First-principles data

regular Si-O bond near the interface of SiO2 on the polar faces of 4H-SiC (model 3), 0.2 Å into the amorphous SiO2 from interface 1, the Si face, (0001), of 4H-SiC against SiO2, total charge 0, reaction: Si-O + H2 → Si-H + H-O; RPBE (remark: one path at one site in one model; not checked against measurements); forward energy barrier: 1.93 eV; activation energy for the reverse reaction, E_a,r: 1.91 eV; E_FS − E_IS: 0.02 eV
dangling orbital on arsenic back-bonded to one In and two Ga atoms close to where Al2O3 meets the In0.5Ga0.5As(110) surface, 1.0 Å into the In0.5Ga0.5As from interface 1, the upper (110) face of In0.5Ga0.5As against Al2O3, total charge 0, reaction: among the atoms of As• + HCl, a step that breaks As-Ga, Al-O, Al-O, Al-O, Al-Cl and O-H and forms As-Cl, Ga-O, Al-O, Al-H, O-Al, Al-O and Al-H; HISS (remark: one path at one site in one model; a more direct path may be much lower; may include a change elsewhere in the stack; the reactants have a lower arrangement; not checked against measurements); forward energy barrier: 2.81 eV
SiO2 on pseudomorphic Si0.75Ge0.25(001) with the in-plane lattice constant of Si, Si dangling bond (backed by two Si and one Ge, a centre of the Pb family) near the interface, 0.9 Å into the Si0.75Ge0.25 from interface 1, total charge 0, reaction: Si• + H2S → Si-SH + H; RPBE (remark: one path at one site in one model; the released atom ends up bonded, not free; not checked against measurements); forward energy barrier: 0.31 eV; activation energy for the reverse reaction, E_a,r: 0.72 eV; E_FS − E_IS: -0.41 eV
an O vacancy near the interface of amorphous Al2O3 on SnO(001), 6.0 Å into the amorphous Al2O3 from interface 1, total charge 0, reaction: the O vacancy + H2 → 2 H on its cations; HSE06+D3(BJ) (remark: one path at one site in one model; not checked against measurements); forward energy barrier: 0.48 eV; activation energy for the reverse reaction, E_a,r: 2.01 eV; E_FS − E_IS: -1.52 eV
threefold-coordinated Si atom with one dangling bond and three Si neighbours, near the interface between HfO2 and Si(001), 0.6 Å into the Si from interface 1, the upper (001) face of Si against HfO2, total charge 0, reaction: Si-H + H2O → Si-OH + H2; HISS (remark: one path at one site in one model; an end point may not be fully relaxed; not checked against measurements); forward energy barrier: 2.08 eV; activation energy for the reverse reaction, E_a,r: 1.84 eV; E_FS − E_IS: 0.25 eV